Simulation summary

MgIr$_2$Al (No. 225), (110) facet by r2SCAN meta-GGA → surface energy σ 2.3 J m⁻²